Calculated properties

crystal; case; theory; remark; reaction energy with the products still adsorbed [eV]
F-covered Ru(0001) (8.9 F atoms per nm² on the terrace); etch step *RuOF2 + *F → RuOF3(g) (the Ru is an adatom, and takes F from the terrace), 1.01 nm² supercell; r²SCAN+rVV10; not checked against measurements; -0.55
Mo(110) with 0.9 F per nm² on its terrace; etch step *MoF3 + *F → MoF4(g) (the Mo is an adatom, and takes F from the terrace), 1.12 nm² cell; rev-vdW-DF2//r²SCAN+rVV10; "not checked against measurements; its electronic state is in doubt; the path was followed in a higher electronic state"; 0.04